PBEsol on r2SCAN geometries gives Co on Ru's site at the I1 stacking fault on (0001) in Ru [P63/mmc] (remark: not checked against measurements; the reference site may not be converged; this method finds another magnetic state) a segregation energy (on the site nearest the fault plane, negative if bound) of -0.032 eV.